A (101)-oriented surface of Al4CuMo (P4/mmm, No. 123) (13.5 Å film) was studied in vdW-DF3-opt1 (remark: doubtful: the cells may differ in a second way, such as a distortion that only some of them made, so their differences needn't come from the stated change), where its average DOS within approximately ±0.2 eV of the Fermi level equals 0.530 states/eV per atom.
The (100) surface of Ni4Au2Sn7 (C2/m) (19.7 Å film) was studied in DFT-r2SCAN, where its average DOS within approximately ±0.2 eV of the Fermi level equals 0.423 states/eV per atom.